- orthorhombic CaAu5Ga2 intermetallic (Immm): MACE-MPA-0 (machine-learned potential) (remark: without LO-TO splitting) top optical phonon 195 cm⁻¹